Calculated properties

Compound; Symmetry; Case; Theory; Result
Mo2Pt2Cu; I4mm; on the lattice of Mo2Ag2Cu; GGA-PBEsol; calculated bandgap energy 0.00 eV
Rb4CdAsP; R3m; using the K4CdAsP cell parameters; PET-OMat-S+D3(BJ) (machine-learned potential); lowest zone-center optical phonon frequency (negative if imaginary) 30.99 1/cm